Calculated properties

rev-vdW-DF2 predicts that the band of the C-H stretch of CH3 bonded to N (the higher in wavenumber of 2 such; 4 modes per cell) at the reacting site after the step O-SiMe3* + Sn(NMe2)4 → O-Sn(NMe2)3* + SiMe3(NMe2) (earlier: SiMe3(NMe2) binds at O-H and loses NMe2 as HNMe2) on α-cristobalite SiO2(101) with 4.9 single silanols per nm² (1.6 nm² cell) (remark: such values missed their lab check in r2SCAN+rVV10; the product may have lower forms) has an intensity-weighted average harmonic wavenumber of 2920 cm⁻¹.

r2SCAN+rVV10 predicts that a gain peak (mostly the symmetric C-H stretch of CH3 bonded to Sn) in the infrared difference spectrum (after less before, reacting groups only, field normal to the surface, 20 cm-1 line width) of the step O-SnMe3* + H2O → O-SnMe2(OH)* + CH4 (earlier: SnMe4 binds at O-H and loses Me as CH4) on a-InGaZnO4 with 6.9 surface OH sites per nm² (slab model with a cell area of 1.2 nm²) (remark: such values missed their lab check in r2SCAN+rVV10; one small patch, and a learned potential made the glass; the product may have lower forms) has a harmonic wavenumber of 3040 cm⁻¹.

DFT (PBEsol) predicts that the band of the rock of CH3 bonded to C (mixed with the rock of CH3 bonded to N; the higher in wavenumber of 2 such; 2 modes per cell) at the reacting site before the step N-Hf(NH2)(NEtMe)2* + NH3 → N-Hf(NH2)2(NEtMe)* + HNEtMe (earlier: Hf(NEtMe)4 binds at N-H and loses NEtMe as HNEtMe, then NH3 replaces the grafted group's NEtMe with NH2, releasing HNEtMe) on β-Si3N4(0001) functionalized with NH2 at 6.0/nm² and NH at 6.0/nm² (slab model with a cell area of 1.5 nm²) (remark: such values missed their lab check in r2SCAN+rVV10) has an intensity-weighted average harmonic wavenumber of 1054 cm⁻¹.

DFT (r2SCAN) predicts that Be incorporated on the Ga sublattice neighboring Be incorporated on the Ga sublattice in GaN (charge -1, Cs symmetry, local vibrational mode: the 7th highest of 9, in a phonon gap) (remark: its lab check passed, but had no case like this) has a harmonic wavenumber of 453 cm⁻¹.